DFT results

## Hf2SiO6 (P-1)
r2SCAN results
density: 7.44 g/cm³
energy above competing phases: 81 meV/atom
cohesive energy: 7.31 eV/atom

## Rh3RuO8 (Immm)
r2SCAN results
shear modulus: 106 GPa
Young's modulus: 280 GPa

## Mn3GaN (manganese gallium nitride) (Cmcm)
r2SCAN results
net moment: 0.58 μB/atom

## MnFe2IrO6 (Ibca)
r2SCAN+U results
volume: 10.7 Å³/atom

## Cu2Mg2CdNiV4O16 (C2/m)
r2SCAN+U results
energy of formation: -2.07 eV/atom

## CrB-type YGe (Cmcm)
r2SCAN results
net moment: 0.00 μB/atom

## PbF2 (Fm-3m)
r2SCAN+rVV10 results
energy of formation: -2.58 eV/atom
expt.: formation enthalpy -675.99 kJ/mol (beta, 298.15 K)

## ThCo2 (I4_1/amd)
r2SCAN results
shear modulus: 27 GPa
Young's modulus: 75 GPa

## YNi4PSe4 (P3)
r2SCAN+rVV10 results
energy of formation: -0.82 eV/atom

## CuCo2O4 (copper cobaltite) (I4_1/amd)
HSE06 results
net moment: 0.00 μB/atom

## BaVC (P4mm)
r2SCAN results
energy of formation: -0.34 eV/atom

## CdI2-type silicon disulfide (P-3m1)
r2SCAN+rVV10 results
bulk modulus: 46 GPa

## MnAuF3 (P4mm)
r2SCAN+U results
density: 6.75 g/cm³
energy above competing phases: 47 meV/atom
states at Fermi level: 0.12 per eV per atom

## La2TcO5 (P21/c)
HSE06 results
volume: 13.2 Å³/atom

## majindeite (Mg2Mo3O8)
r2SCAN+U results
theoretical least direct gap: 2.50 eV

## Ta2RuAu (Fm-3m)
r2SCAN results
remark: the magnetic order is undecided
largest atomic moment: 0.75 μB
magnetisation: 0.00 T
size of the spin polarisation at Fermi level: 0.00 %
lead of parallel spins over the best other order: -1 meV per magnetic atom

## HgMnS2 (Pna2_1)
r2SCAN results
energy of formation: -0.66 eV/atom

## ZnBe3Mo4N8 (Cm)
PBEsol results
shear modulus: 150 GPa
Young's modulus: 382 GPa

## BaCr2ReO6 (P6_322)
r2SCAN results
magnetisation μ0M in r2SCAN: 0.00 T

## Ni3Fe3O8 (R-3m), transition: Curie
r2SCAN linear response, Monte Carlo results
Curie temperature by linear response: 799 K

## HeRb2K2ZrPo4 (I4_1/acd), ISPIN = 1
r2SCAN results
theoretical least direct gap: 1.40 eV

## CsAu (cesium auride) (I4_1/acd)
r2SCAN results
density: 7.17 g/cm³
energy above competing phases: 60 meV/atom
cohesive energy: 2.35 eV/atom
expt.: CsAu (CsCl type, Pm-3m): density 7.065 g/cm³

## Rh2SbTe6 (R-3)
r2SCAN results
density: 7.46 g/cm³
energy above competing phases: 16 meV/atom
cohesive energy: 3.34 eV/atom
states at Fermi level: 0.27 per eV per atom

## Sr2LuMn2FeO9 (P-3c1)
r2SCAN+U results
density: 6.60 g/cm³
energy above competing phases: 33 meV/atom